Calculated properties

Calculations on Ag_{i} in β-Si3N4 (spin magnetic moments of 0 and 1 μB in charge states +1 and 0, respectively) with HSE (remark: from an extrapolated curve; such barriers missed their lab check, and real ones can be far lower) yield an Eb,n (classical, CC diagram, q = +1 before capture) of 0.07 eV. With r²SCAN, we obtain for cobalt interstitial in amorphous SiOCN with 11% hydrogen (q = +1, mean over supercells) (remark: the glass is a bond-switching model) a Bader charge of Co at the migration saddle point of 0.77 e, a total spin moment at the transition state (TS) of the hop of 2 μB, a NN distance of Co (migration transition state, TS) of 1.99 Å and a deformation energy of the glass at the diffusion transition state of 0.55 eV. With PBEsol on r²SCAN geometries, we obtain for the γ-line for a rigid shift of 1/6[11-2] on the (111) plane of GaSb (space group No. 216) (glide set, ε⊥ = −3% (tension positive), work against the corresponding fixed normal stress included) (remark: not checked against measurements) an unstable stacking fault energy γ_usf with relaxation only normal to the slip plane of 1183 mJ/m² and a generalised stacking fault energy at complete slip, with relaxation restricted to the normal direction of 59.1 mJ/m². Calculations on gaseous BCl3(NMe3)⁻ (doublet, in loosely held pieces, anion of: trichloro(trimethylamine)boron) with ωB97X-D3(BJ) (remark: the ion is at best metastable) yield a Hirshfeld partial charge on boron of -0.12 e, a Hirshfeld atomic charge of each Cl of -0.26 e, a Hirshfeld spin population on the B atom of 0.67 and a Hirshfeld spin population on each Cl atom of 0.11. With r²SCAN, we obtain for the H-doped Σ3 (111)[1-10] coherent twin grain boundary of fcc Rh (interstitial segregant, 3.2 atoms/nm² of boundary) (remark: the solute's site lies off the boundary plane) a smallest distance between an hydrogen atom and any rhodium atom of 1.93 Å, a H solute Bader net charge of -0.11 e and a change in grain boundary normal expansion with respect to the clean boundary of 0.05 Å. Calculations on an ordered monolayer of the thiol C4H10S (R-SH → RS* + H*, R = butyl, H* on a surface anion) on clean Cu2O(111) surface with BEEF-vdW on rev-vdW-DF2 geometries (remark: not checked against measurements; a non-stoichiometric surface may be more stable; a small difference, which magnifies errors; at one density or more, the molecules pull a cation off the surface, and may etch it; at one density or more, includes a rearrangement of the surface) yield an incremental reaction energy per added molecule (3.23 → 4.84 nm⁻², negative if exothermic) of -1.5 eV. With HSE, we obtain for Mg_{Si} in 4H-SiC (Si(k) site, total magnetization 3 μ_B (q = +1) and 2 μ_B (q = 0)) an offset ΔQ of the potential energy curve minima for charge states +1 and 0 of 0.73 amu^½ Å and a maximum atomic displacement between charge states +1 and 0 of 0.05 Å. Calculations on the 36 Zn atoms in amorphous phase of In-Ga-Zn-O with 5:1:6 cation stoichiometry (pristine, quenched model 1) with LAK on r²SCAN geometries (remark: such values missed their lab check; a learned potential made the glass) yield an average magnitude of the ⁶⁷Zn quadrupole coupling constant C_Q over all Zn atoms of 20.8 MHz, an average absolute ⁶⁷Zn NQCC (C_Q) across the 23 sites bonded to 4 O atoms of 19.3 MHz and an average absolute ⁶⁷Zn NQCC (C_Q) across the 11 sites bonded to 5 O atoms of 18.3 MHz. With r²SCAN+rVV10 on rescaled rev-vdW-DF2 geometries, we obtain for Ga in place of one Si atom in the top plane of the Si-terminated hexagonal MoSi2(10-11) surface (remark: the same calculation in rev-vdW-DF2 missed its lab check on pure metals) a substitutional impurity formation energy (μ_Ga set by gaseous GaH3 minus 3/2 H2, μ_Si by bulk solid Si) of -1.42 eV and an E_segr from a like site at 4.5 Å depth to this site (negative if exothermic) of -0.34 eV. With optB88-vdW//r²SCAN+rVV10, we obtain for 1-octanethiol adsorbed on clean (0001) facet of Ru (surface cell area 1.57 nm²) (remark: not checked against measurements; crowded by its periodic images) an E_ads of the molecule (negative = bound) of -2.25 eV. Calculations on an O atom (neighbours Zn at 1.90 Å (which has 3 O), Ga at 1.96 Å (5 O), In at 2.23 Å (5 O), In at 2.49 Å (5 O); 3.26 Å from the defect) at an O vacancy (charge +2; the missing O was bonded to 1 Ga and 2 Zn; nearest metals Zn at 2.1 Å, Zn at 3.1 Å, Zn at 3.3 Å, Zn at 3.4 Å and In at 3.4 Å) in amorphous InGaZnO4 with a low mass density of 5.24 g cm⁻³ with r²SCAN with half a core hole (remark: such values missed their lab check; a learned potential made the glass; includes a lasting rearrangement of the glass) yield an O K-edge XANES onset shift (same atom, with defect minus without) of -0.51 eV and an O K-edge absorption centroid shift relative to the same atom without the defect of -0.25 eV. Calculations on SiH3Cl adsorbed on Si-terminated C54-TiSi2(111) with rev-vdW-DF2 (remark: this method missed its lab check on binding energies; a pose with a barely broken bond is lower; some starts fell apart, so it may be short-lived) yield a harmonic Gibbs free energy of adsorption at 10 Pa and 200 °C of 0.78 eV, a harmonic Gibbs free energy of adsorption at 10 Pa and 300 °C of 0.99 eV and a harmonic Gibbs free energy of adsorption at 10 Pa and 400 °C of 1.19 eV. Calculations on a lone Zn adatom on suspended monolayer graphene with a Stone-Wales defect with r²SCAN+rVV10 (remark: this method missed its lab check) yield an E_sheet + E_free atom − E_sheet+atom at the most stable site of 0.18 eV, an energy of the transition state for crossing the sheet, with the free atom as zero of 5.52 eV, an adsorption energy at the most stable site relative to bulk Zn, negative if more stable than the bulk of 1.50 eV, a saddle-point energy for Zn permeation through the sheet, relative to bulk Zn of 7.20 eV, an energy change from an adatom on the pristine sheet to the most stable site of -0.04 eV and an energy at the top of the pass-through path measured from the adatom state on the pristine monolayer of 5.66 eV. With rev-vdW-DF2, we obtain for an adlayer of NH2 on Si-terminated MnP-type RhSi(011) (axes b < a < c) (1.58 nm² cell) (remark: lies above a mixture of thinner and denser layers in rev-vdW-DF2) an eΦ at an adsorbate coverage of 6.3 per nm² of 3.52 eV and a Δq_Bader per adsorbate (mean, negative for electron gain) at 6.3 nm⁻² of -0.69 e. With scalar-relativistic CCSD(T), we obtain for an isolated neutral B–K atom pair (lowest state found, referenced to the free atoms) (remark: not checked against measurements) an interatomic potential at 0.7 Å of 116.7 eV, an interatomic potential at 0.8 Å of 73.63 eV, an interatomic potential at 0.9 Å of 46.26 eV, an interatomic potential at 1 Å of 29.47 eV, an interatomic potential at 1.1 Å of 19.30 eV and an interatomic potential at 1.2 Å of 13.10 eV. Calculations on a free-standing (100) film of 8 cation layers cut from tetragonal (P42/nmc) Hf0.5Zr0.5O2 (indexed on a 3.6 × 3.6 × 5.2 Å cell, Hf and Zr in alternate planes, with 1 × (O replaced by 2 F) on each face per 37 Å² cell) with HSE06 on r²SCAN+rVV10 geometries (remark: not checked against measurements; it may have no barrier to the lower form; only metastable) yield a γ_surf (mean of both faces, relative to the crystal and free HF and H2O at 0 K) of 0.20 J/m2, an E − E_ref (ref.: bulk monoclinic P21/c with isolated HF and H2O at 0 K) of 183.7 meV per cation and an abs. face-to-face vacuum-level offset of 0.00 eV.